First-principles data

- amorphous form of In2O3, O atom (bonded to 4 In; 2.78 Å from the defect) at an O vacancy with one H 2.6 Å away (charge -1; as H on metal; the missing O was bonded to 4 In; the metals nearest to the vacant site are In at 1.8 Å, In at 2.1 Å, In at 2.3 Å, In at 3.0 Å and In at 3.9 Å): DFT-r2SCAN (remark: not checked against measurements; a learned potential made the glass; it may ionize in a larger cell; metals trap two of the electrons, and in HSE06 such forms are almost never as stable as charge +1; without the cell's charged background, about 0.2 eV higher per unit of positive charge; with the core hole its sign may differ) O 1s binding energy shift without final-state effects, relative to the O average in the defect-free film -0.06 eV, O 1s BE shift (initial state only, same atom, defective minus pristine) -0.25 eV
- bare amorphous InGaZnO4, band of the symmetric C-H stretch of CH3 bonded to Al (the higher in wavenumber of 2 such; one mode per cell) at the reacting site before the step AlMe2* → AlMe* + Me* (earlier: AlMe3 monomer dissociates at its bond to Me), 1.2 nm² cell: DFT-PBEsol (remark: such values missed their lab check in r2SCAN+rVV10; one small patch, and a learned potential made the glass) vibrational frequency in the harmonic approximation 2934 cm⁻¹